We ran r2SCAN on interstitial Ar in monoclinic HfO2 (P21/c) and found that its nearest-neighbor Ar-O distance (charge state -1) is 2.38 Å.

We ran HSE06 on an interstitial Ar atom in cubic Y₂O₃ (remark: this charge state isn't settled) and found that its nearest-neighbor Ar-O distance (charge state 0) is 2.56 Å, its nearest-neighbor Ar-O distance (charge state -1) is 2.53 Å and its nearest-neighbor Ar-O distance (charge state -2) is 2.52 Å.